Computed values

compound & symmetry & case & theory & remark & result \\
\hline
PtAg4In & P-6m2 & - & DFT-PBEsol & - & density 11.90 g/cm³; mean nearest-neighbour distance 2.694 angstrom; length of lattice vector a 4.640 angstrom; c 5.551 angstrom; d$_{avg}$ (Ag site to first-shell neighbours) 2.938 angstrom \\
La$_{2}$CoIr$_{3}$B$_{4}$C$_{2}$ & #115 & - & DFT (r2SCAN) & - & density 10.62 g/cm³; mean nearest-neighbour distance 1.945 angstrom \\
In4GaBN6 & P3 & - & DFT (r2SCAN) & - & density 6.701 g/cm³; mean nearest-neighbour distance 1.874 angstrom; length of lattice vector a 5.749 angstrom; c 5.402 angstrom; average of the 4 shortest interatomic distances from the B site 1.653 angstrom \\
C$_{7}$H$_{5}$N$_{3}$S$_{6}$ & #2 & - & HSE06+D3 & - & density 1.801 g/cm³; mean nearest-neighbour distance 1.359 angstrom; length of lattice vector a 8.613 angstrom; cell length b 9.301 angstrom; c 9.396 angstrom; d$_{avg}$ (S site to first-shell neighbours) 1.661 angstrom \\
NaIn$_{2}$Br$_{3}$ & #71 & Imm2 ordering & hybrid DFT (HSE06) & - & density 4.006 g/cm³; mean nearest-neighbour distance 3.123 angstrom \\
CsNaOsO4 & I-4 & - & DFT-PBEsol & - & density 4.227 g/cm³; mean nearest-neighbour distance 2.062 angstrom; length of lattice vector a 6.343 angstrom; c 8.009 angstrom; average of the 4 shortest interatomic distances from the Na site 2.326 angstrom \\
OsIn3 & P42/mnm & - & DFT (r2SCAN) & - & density 9.761 g/cm³; mean nearest-neighbour distance 2.674 angstrom; length of lattice vector a 7.033 angstrom; c 7.356 angstrom; average of the 9 shortest interatomic distances from the Os site 2.779 angstrom \\
Ni$_{3}$Ag$_{5}$ & #65 & AFM, alternating (100) planes & DFT-PBEsol & - & density 10.42 g/cm³; mean nearest-neighbour distance 2.665 angstrom \\
Nb$_{3}$CAs & #63 & - & DFT (r2SCAN) & - & density 8.178 g/cm³; mean nearest-neighbour distance 2.272 angstrom; length of lattice vector a 3.367 angstrom; cell length b 10.76 angstrom; c 8.195 angstrom; average of the 2 shortest interatomic distances from the Nb site 2.201 angstrom \\
La3Al15Ge5O37 & Cc & - & hybrid DFT (HSE06) & - & density 4.786 g/cm³; mean nearest-neighbour distance 1.810 angstrom; length of lattice vector a 22.62 angstrom; cell length b 11.17 angstrom; c 9.837 angstrom; angle between the a and c axes of the conventional cell 97.22 degrees \\
ScAg$_{2}$GaS$_{4}$ & #5 & C2 ordering & DFT (r2SCAN) & - & density 4.176 g/cm³; mean nearest-neighbour distance 2.391 angstrom; length of lattice vector a 8.140 angstrom; cell length b 10.92 angstrom; c 12.96 angstrom; angle between the a and c axes of the conventional cell 108.3 degrees \\
HfVPd10 & C2/m & - & DFT (r2SCAN) & doubtful & density 11.87 g/cm³; mean nearest-neighbour distance 2.706 angstrom; cell length b 7.924 angstrom; c 6.113 angstrom \\
Mg$_{2}$ZnCdSeTe$_{3}$ & #6 & - & hybrid DFT (HSE06) & - & density 4.596 g/cm³; mean nearest-neighbour distance 2.648 angstrom; length of lattice vector a 7.227 angstrom; cell length b 4.439 angstrom; c 7.751 angstrom; angle between the a and c axes of the conventional cell 90.11 degrees \\
NdRh2Cd & Pmma, #51 & - & DFT-PBEsol & - & density 9.634 g/cm³; mean nearest-neighbour distance 2.710 angstrom; length of lattice vector a 5.254 angstrom; cell length b 4.334 angstrom; c 7.002 angstrom; d$_{avg}$ (Rh site to first-shell neighbours) 2.764 angstrom \\
Eu$_{3}$SnZnTe$_{5}$ & #160 & - & DFT-PBEsol & - & density 6.969 g/cm³; mean nearest-neighbour distance 3.097 angstrom; length of lattice vector a 4.399 angstrom; c 54.51 angstrom; average of the 6 shortest interatomic distances from the Eu site 3.179 angstrom \\
Hf$_{4}$NbGa$_{3}$ & #139 & - & DFT (r2SCAN) & - & density 11.44 g/cm³; mean nearest-neighbour distance 2.835 angstrom; length of lattice vector a 4.670 angstrom; c 13.53 angstrom; average of the 14 shortest interatomic distances from the Hf site 3.074 angstrom \\